Simulation summary

- α-quartz silica, Au_Si defect, charge 0, spin 1/2, about C1 symmetry, nucleus: O with 1 Si at 1.61 Å and 1 Au at 1.92 Å, part of the defect, 2.64 Å from the atom with the most spin: PBEsol on HSE06 geometries isotropic hyperfine interaction with the oxygen-17 nucleus -2.28 MHz, anisotropic ¹⁷O hyperfine coupling constant b (A∥ = a + 2b) -5.55 MHz, ¹⁷O quadrupole coupling constant -7.83 MHz, integrated spin magnetization in the atom's Voronoi volume 0.035 electrons
- monoclinic hafnium oxide, Ru_Hf defect, charge +1, spin 3/2, about C1 symmetry, nucleus: O with 1 Ru at 2.06 Å and 3 Hf at 2.18 to 2.31 Å, 2.06 Å from the atom with the most spin: r²SCAN on HSE06 geometries (remark: in a test radical the isotropic part was over 25% off the all-electron value) isotropic hyperfine interaction with the oxygen-17 nucleus -6.46 MHz, anisotropic ¹⁷O hyperfine coupling constant b (A∥ = a + 2b) 2.73 MHz